Formula, Case, Functional, Result
"Ba/Ta co-substituted Pca2₁ HfO2 (Ba on 3.12% of cation sites, Ta on 6.25% of cation sites)", "cell and ions relaxed to zero stress, single Hf29Ta2BaO64 SQS cell", DFT-LDA, "average low-frequency dielectric constant at constant strain 22.5; static dielectric constant for E ∥ a (long axis), clamped cell 20.3; clamped static relative permittivity along b 25.3; κ along the polar axis c (static, fixed strain) 21.9"
"HfO2:La (monoclinic P21/c, 12.5 cat.% La, compensating V_O at 3.12% of O sites, dopants sequentially filling adjacent cation planes ⊥ polar-phase c axis)", fully relaxed Hf28La4O62 supercell, r2SCAN+rVV10, "average low-frequency dielectric constant at constant strain 19.4; lowest principal static dielectric constant at constant strain 16.7; median principal value of the static relative permittivity tensor, constant strain 20.2; maximum principal static dielectric constant, strain-clamped 21.2"